Computed values

We ran r2SCAN on Ni₅AgPtFe in P4/mmm, #123 and found that its density is 11.11 g/cm³, its nearest-neighbor distance averaged over all atoms is 2.498 angstrom, its unit-cell parameter a is 3.736 angstrom, its c lattice constant is 6.987 angstrom and its Ag-site bond length averaged over the 12 nearest neighbours is 2.661 angstrom.